When cubic GaAg2Sc (Fm-3m) is calculated with r2SCAN meta-GGA, the density is 7.82 g/cm³, the energy above competing phases is 69 meV/atom, the cohesive energy is 3.44 eV/atom and the states at Fermi level is 0.35 per eV per atom.
When tetragonal V2LiF6 (P42/mnm) is calculated with r²SCANh, the density is 3.70 g/cm³.
We ran r2SCAN meta-GGA on orthorhombic GaInMn2Zr2 (Cmcm) and found that its density is 7.20 g/cm³, its cohesive energy is 4.21 eV/atom and its states at Fermi level is 0.463 per eV per atom.
When orthorhombic GaInSeS2 (Cmc21) is calculated with r²SCAN+rVV10, the density is 4.66 g/cm³, the energy above competing phases is -7 meV/atom and the cohesive energy is 3.68 eV/atom.
When tetragonal Zn2RuLi3 (P4/mmm) is calculated with r2SCAN meta-GGA, the density is 4.36 g/cm³, the energy above competing phases is 87 meV/atom, the cohesive energy is 2.38 eV/atom and the states at Fermi level is 0.46 per eV per atom.
We ran r²SCAN+rVV10 on Na2Mn3C9Cl8 (P-3m1) and found that its density is 2.60 g/cm³, its energy above competing phases is 32 meV/atom and its cohesive energy is 5.25 eV/atom.
We ran r2SCAN meta-GGA on Cs3CoS3 (Cmcm) and found that its density is 3.42 g/cm³, its energy above competing phases is 37 meV/atom and its cohesive energy is 3.27 eV/atom.
When SnTi3 (P63/mmc) is measured, the density is 6 g/cm³. When cubic SnTi3 (Fm-3m) is calculated with r2SCAN meta-GGA, the density is 6.07 g/cm³, the cohesive energy is 4.58 eV/atom and the states at Fermi level is 0.426 per eV per atom.
We ran r2SCAN meta-GGA on hexagonal Cu2Th (P6/mmm) and found that its density is 10.36 g/cm³, its cohesive energy is 4.76 eV/atom and its states at Fermi level is 0.61 per eV per atom.
When monoclinic C2N4SeS (Pc) is calculated with r²SCAN+D4, the density is 2.40 g/cm³ and the energy above competing phases is 457 meV/atom.
We ran r2SCAN meta-GGA on monoclinic BeEu2H6 (C2) and found that its density is 4.71 g/cm³, its cohesive energy is 2.95 eV/atom and its states at Fermi level is 0.17 per eV per atom.
We ran r²SCAN+rVV10 on rhombohedral VCr2ScO6 (R3) and found that its density is 4.83 g/cm³, its energy above competing phases is 33 meV/atom and its cohesive energy is 6.24 eV/atom.